Simulation summary

Q: What does HSE06 give for Co3 Cu1 Ge4 La2 (space group No. 115)?
A: The calculated band gap Eg is 0.0 eV.

Task: estimate the HSE06 result for GaVSe3 (space group Pnma).
Answer: calculated band gap Eg 1.0 eV

Q: What does HSE06 give for Gd2 O4 Si1 Te1 (space group No. 57)?
A: The calculated band gap Eg is 2.8 eV.

Q: What does HSE06 give for PHSeS (space group P1)?
A: The calculated band gap Eg is 0.1 eV.

Q: What does HSE06 give for Br6 In1 Na5 (space group No. 12)?
A: The calculated band gap Eg is 3.9 eV.

Task: estimate the r2SCAN result for Co1 Mo1 Ta1 Ti1 (space group No. 99).
Answer: calculated band gap Eg 0.0 eV

Q: What does HSE06 give for Sr2DyMoO6 (space group P21/c) (remark: 4f levels left out)?
A: The calculated band gap Eg is 1.2 eV.

Task: estimate the r2SCAN result for F1 N2 Ti2 (space group No. 139).
Answer: calculated band gap Eg 0.0 eV